Computed values

MgS$_7$Zn$_6$ [R3m, no. 160] | DFT-PBEsol | V/N: 20 A^3/atom
Ti2BAs [Cmcm] | hybrid DFT (HSE06) | V/N: 14 A^3/atom